{"formula": "CaAs", "sg": "P63/mmc, No. 194", "xc": "r2SCAN+rVV10", "width of hyperbolic range [eV]": 1.64, "mean interband ε2 from 800 to 2500 nm": 0.03}
{"formula": "Na5Li3Br8", "sg": "R-3m, No. 166", "xc": "DFT (r2SCAN)", "volume [Å³/atom]": 24}
{"formula": "Ba8AgBi5", "sg": "I-4, No. 82", "xc": "r2SCAN+rVV10", "gap slope with pressure [meV/GPa]": -35.6, "calculated gap slope with log volume [eV]": 0.92, "calculated least direct gap slope with log volume [eV]": 1.20, "hydrostatic bulk modulus [GPa]": 26.0}
{"formula": "CrAmO6", "sg": "C2, No. 5", "xc": "r2SCAN+rVV10", "electrons per atom (filled shells, Cr 3d)": 3.9, "band centre from the valence band top (filled shells, Cr 3d) [eV]": -3.71, "electrons per atom (filled shells, Am 6d)": 1.4, "band centre from the valence band top (filled shells, Am 6d) [eV]": -3.87, "electrons per atom (filled shells, Am 5f)": 5.9, "band centre from the valence band top (filled shells, Am 5f) [eV]": -1.70}